First-principles data

DD-PBE0 run on O_i in a-In-Ga-O (In:Ga = 1:1), at a site where it rests at charge 0 as a peroxide ion, with O bonded to Ga at 1.96 Å, Ga at 2.01 Å, and O bonded to Ga at 1.89 Å, Fermi level at the conduction band minimum, against ½O2 (remark: a learned potential made the glass; not checked against measurements, and a related check on crystals missed; a single hole may be bound too weakly; one site in one model) finished: formation energy (charge -1) = 0.08 eV
optB88-vdW//rev-vdW-DF2 run on Ti(CH₃CH(CH₃)OH)(NH) adsorbed on a (100)-oriented TiN substrate with a mixed N/Ti terminating layer (remark: the same calculation in rev-vdW-DF2 missed its lab check) finished: formation energy (against Ti(s), CH4(g), H2O(g), NH3(g) and H2(g)) = 1.02 eV
RPBE//rev-vdW-DF2 run on CHCHCCCHO adsorbed on Mo(321) (remark: the same calculation in rev-vdW-DF2 missed its lab check) finished: formation energy (against CH4(g), H2O(g) and H2(g)) = 5.56 eV
optB88-vdW//rev-vdW-DF2 run on Rh(211) slab with adsorbed atomic B (remark: the same calculation in rev-vdW-DF2 missed its lab check) finished: formation energy (against BH3(g) and H2(g)) = -1.91 eV
r²SCAN run on O_i defect in amorphous In-Ga-Zn oxide, cation ratio In:Ga:Zn = 10:1:1, at a site where it rests at charge 0 as a peroxide ion, with O bonded to In at 2.09 Å, In at 2.24 Å, and O bonded to Zn at 2.06 Å, In at 2.14 Å, Fermi level at the conduction band minimum, against ½O2 (remark: a learned potential made the glass; not checked against measurements, and a related check on crystals missed; one site in one model) finished: formation energy (charge 0) = 0.69 eV, formation energy (charge -2) = -0.61 eV
RPBE//rev-vdW-DF2 run on Ti(cyclo[CCHCHCHCH])Cp adsorbed on Si-terminated C54-TiSi2(111) (remark: the same calculation in rev-vdW-DF2 missed its lab check) finished: formation energy (against Ti(s), CH4(g) and H2(g)) = 11.69 eV
optB86b-vdW on r2SCAN geometries run on N₂TaTi [I4₁/amd], V_N⁰ center, an ordered alloy (remark: not checked against measurements) finished: formation energy (against N2) = 2.46 eV
rev-vdW-DF2 run on SiHOC(CH₃)(CHC(CH₃)(O))* on Si-terminated CoSi₂(111) (remark: this method missed its lab check) finished: formation energy (against CH4(g), H2O(g), SiH4(g) and H2(g)) = 3.22 eV
optB88-vdW//rev-vdW-DF2 run on SiN(CH₃)₂ on the mixed silicon/titanium-terminated Ti₅Si₃ (0001) surface (remark: the same calculation in rev-vdW-DF2 missed its lab check; the program warned about an electronic state) finished: formation energy (against CH4(g), NH3(g), SiH4(g) and H2(g)) = 0.07 eV
DD-PBE0 run on O_i in a-In-Zn-O (In:Zn = 1:1), at a site where it rests at charge 0 as a peroxide ion, with O bonded to In at 2.19 Å, In at 2.23 Å, In at 2.30 Å, and O bonded to Zn at 1.99 Å, In at 2.27 Å, Fermi level at the conduction band minimum, against ½O2 (remark: a learned potential made the glass; not checked against measurements, and a related check on crystals missed; a single hole may be bound too weakly; one site in one model; includes a lasting rearrangement of the glass) finished: formation energy (charge -1) = 0.45 eV
RPBE//rev-vdW-DF2 run on CH₂ adsorbed on the CH₃-precovered Al-terminated RuAl(100) surface (7.4 CH₃/nm²), 1.07 nm² cell (remark: the same calculation in rev-vdW-DF2 missed its lab check on clean surfaces) finished: formation energy (against CH4(g) and H2(g)) = 2.51 eV, change in adsorption energy from the clean surface (positive if weaker) = 1.17 eV
rev-vdW-DF2 run on cyclo[C(CH₂CH₂)CHCHCHCH] surface species on ruthenium (101̄1) (remark: this method missed its lab check) finished: formation energy (against CH4(g) and H2(g)) = 4.61 eV
optB88-vdW//rev-vdW-DF2 run on O atom adsorbed on the Ni/Si-terminated (111) surface of NiSi (remark: the same calculation in rev-vdW-DF2 missed its lab check) finished: formation energy (against H2O(g) and H2(g)) = -1.39 eV
r2SCAN+rVV10//rev-vdW-DF2 run on CH3O adsorbed on Si-terminated NbSi2(10-12) (remark: the same calculation in rev-vdW-DF2 missed its lab check) finished: formation energy (against CH4(g), H2O(g) and H2(g)) = -0.29 eV
RPBE//rev-vdW-DF2 run on SiCl(ads) on IrSi(011) (b < a < c setting) with outermost Si layer (remark: the same calculation in rev-vdW-DF2 missed its lab check) finished: formation energy (against SiH4(g), HCl(g) and H2(g)) = -1.48 eV
DD-PBE0 run on N occupying the oxygen site in amorphous 3:1:1 In-Ga-Zn oxide, at an O site originally bonded to Ga at 1.83 Å, In at 2.07 Å, In at 2.20 Å, Fermi level at the conduction band minimum, against ½N2 and ½O2 (remark: a learned potential made the glass; not checked against measurements, and a related check on crystals missed; one site in one model) finished: formation energy (charge +1) = 5.47 eV, formation energy (charge -1) = 4.00 eV